Computed values

When rhombohedral Ta2NiAl3 (R-3m, No. 166) is calculated with DFT (r2SCAN), the incompressibility is 184 GPa.

When monoclinic C8H8FNO2 (P21/c, No. 14) is calculated with r²SCAN+rVV10, the average QTAIM charge of C is 0.31 e, the average QTAIM charge of H is 0.24 e, the average QTAIM charge of O is -1.28 e, the average QTAIM charge of N is -1.18 e and the average QTAIM charge of F is -0.69 e.

We ran r²SCAN+rVV10 on orthorhombic KMnThS3 (Cmcm, No. 63) and found that its net magnetic moment μ is 0.67 μB per atom.

When Ag3Zn2 (C2/m) is calculated with DFT (r2SCAN), the 450 nm reflectance is 64 %, the 550 nm reflectance is 72 %, the 633 nm reflectance is 87 % and the 650 nm reflectance is 88 %.